Simulation summary

compound & space group & system & method & result & measured \\
\hline
ThSb2 & P4/nmm & +1.5% biaxial strain in the (110) plane, other dimensions held & DFT-PBEsol & density of states within about 0.2 eV of the Fermi energy 0.400 states/eV per atom; strain energy E$_s$ 7.459 meV per atom; mean in-plane normal stress in the tension-positive convention 2.694 GPa & - \\
MnTe2 & P63/mmc & - & DFT (LDA) & density of states within about 0.2 eV of the Fermi energy 0.589 states/eV per atom; spin polarization near E$_F$ 65.81 %; maximum site-projected spin moment 1.366 Bohr magnetons & MnTe2 (cubic, Pa-3): ordered moment 5 μB (for Mn, 4.2 K) \\
Pb$_5$C$_4$Ge & R3m, rhombohedral & - & PBE+rVV10L & density of states within about 0.2 eV of the Fermi energy 0.189 states/eV per atom & - \\
nickel silver silicide (NiAgSi$_4$) & P4/mmm, tetragonal & (001)-plane biaxial strain: -2% & DFT-PBE & density of states within about 0.2 eV of the Fermi energy 0.382 states/eV per atom & - \\
La2AgInSb4 & P-4m2 & at 3 GPa & TPSS & density of states within about 0.2 eV of the Fermi energy 0.451 states/eV per atom & - \\
lead iron niobium oxide (Pb$_2$FeNbO$_6$) & P4/mmm, tetragonal & - & WC & density of states within about 0.2 eV of the Fermi energy 0.240 states/eV per atom; spin polarization near E$_F$ -47.08 %; maximum site-projected spin moment 3.585 Bohr magnetons & PbFe0.5Nb0.5O3 (alloy, rhombohedral perovskite, R3): ordered moment 0.8 μB (polycrystal, for Fe, 77 K, neutron diffraction) \\
Ge$_3$C & P3m1, trigonal & under +3% shear between [1$\bar{1}$00] and [0001] & DFT-PBE & density of states within about 0.2 eV of the Fermi energy 0.168 states/eV per atom & - \\
tantalum chromium molybdenum nitride (TaCr$_2$MoN$_4$) & Pmm2, orthorhombic & - & PW91 & density of states within about 0.2 eV of the Fermi energy 0.489 states/eV per atom & - \\
MoB2 & P63/mmc & - & AM05 & density of states within about 0.2 eV of the Fermi energy 0.205 states/eV per atom & - \\
Ru3Ti & Immm & - & DFT-PBE & density of states within about 0.2 eV of the Fermi energy 0.989 states/eV per atom; mean Fermi velocity ⟨v$_F$⟩ 3.401 10⁵ m/s; ħω_p (directional average) 5.154 eV; ⟨ρλ⟩ (orientational average) 7.908 10⁻¹⁶ Ω m² & - \\
lanthanum iron aluminum oxide (La$_2$FeAlO$_6$) & P4/mmm, tetragonal & under an applied pressure of 12 GPa & DFT-PBE & density of states within about 0.2 eV of the Fermi energy 0.245 states/eV per atom; spin polarization near E$_F$ -57.59 %; maximum site-projected spin moment 2.033 Bohr magnetons & - \\
Pt$_2$Al$_3$ intermetallic & P$\bar{3}$m1, trigonal & lattice parameters set to Pt$_2$Ga$_3$ values & revPBE & density of states within about 0.2 eV of the Fermi energy 0.183 states/eV per atom & - \\